First-principles data

NbLiCl$_6$ (space group R$\bar{3}$, rhombohedral), Nb$_\text{Li}$ center / r²SCAN+rVV10 with HSE06 band edges (remark: further charges may be stable; The perfect crystal gains by a distortion that a defect or a carrier set off in another calculation, so it is probably unstable at 0 K, and these numbers are for the undistorted form) / ZPL (h⁺ capture at q = +3): 2.28 eV / structural relaxation energy after a defect of charge +3 captures a hole: 0.93 eV / mean phonon energy of the q → q + 1 hole-capture transition with q = +3: 36 meV / lower bound on the electron–phonon coupling strength (Huang–Rhys S) for hole capture at defect charge +3: 26.1 / classical barrier height E$_b$ for nonradiative h⁺ capture at q = +3: 0.49 eV / PL peak position for radiative hole capture by the +3 charge state: 1.35 eV
TiRb$_3$F$_7$(110) (space group P4/mbm, tetragonal), outermost layer half a layer of Rb$_2$F$_2$, subsurface Rb / DFT-r2SCAN / displacement of surface rubidium atoms away from the middle of the slab: -0.43 Å / displacement of surface fluorine atoms away from the middle of the slab: -0.36 Å
C$_{12}$H$_8$N$_4$S$_4$Zn(100) (space group C2/c, monoclinic), outermost layer S, subsurface CH / r²SCAN+rVV10 / displacement of surface sulfur atoms away from the middle of the slab: -0.03 Å
RhSr$_2$SbO$_6$ (space group P2$_1$/c, monoclinic), Sb$_\text{Rh}$ center, in the growth that favours it most / r²SCAN with HSE06 band edges (remark: further charges may be stable) / charge-state +2 formation energy (E$_F$ at the VB maximum): -1.81 eV
rutile SnO$_2$, Al$_\text{Sn}$–Zn$_\text{Sn}$ / DFT-HSE06 (remark: shallow levels aren't counted) / lowest stable charge state q$_{min}$: -3 e
Al$_3$PdNi$_2$Zr$_3$(0001) (space group P$\bar{6}$2m, hexagonal), outermost layer Zr$_3$Pd, subsurface Ni$_2$Al$_3$ and, on the other side, outermost layer Ni$_2$Al$_3$, subsurface Zr$_3$Pd / DFT-r2SCAN / γ$_{avg}$: 2.06 J/m² / average tensile surface stress (τ$_{11}$ + τ$_{22}$)/2: 2.3 N/m
ordered Hf$_{0.5}$Zr$_{0.5}$O$_2$ (space group P$\bar{1}$, triclinic) / DFT-r2SCAN / cohesive energy with SOC: 7.60 eV per atom
MgZnS2 (space group Pmc21), (110) surface, ending in MgZnS2 over MgZnS2, from the bulk band edges / DFT-HSE06 / EA: 3.06 eV